Simulation summary

Q: What does r²SCAN give for NiMnF6 (R-3)?
A: The ΔH_f is -2.53 eV atom⁻¹.

Task: estimate the r²SCAN result for HfRhGa (No. 189).
Answer: ΔH_f -0.87 eV atom⁻¹

Q: What does HSE06 give for Ca2AsH (No. 129)?
A: The ΔH_f is -1.03 eV atom⁻¹.

Task: estimate the r2SCAN+rVV10 result for Cs2K2ZnP2 (R-3m).
Answer: ΔH_f -0.50 eV atom⁻¹

Q: What does r²SCAN give for NbMoS3 (No. 11)?
A: The ΔH_f is -1.05 eV atom⁻¹.

Task: estimate the r2SCAN+rVV10 result for HgPtS2 (No. 88).
Answer: ΔH_f -0.33 eV atom⁻¹

Task: estimate the r²SCAN result for KCuPtS3 (No. 63).
Answer: ΔH_f -0.60 eV atom⁻¹

Q: What does r2SCAN+rVV10 give for Cd2AlCl5 (No. 1)?
A: The ΔH_f is -1.41 eV atom⁻¹.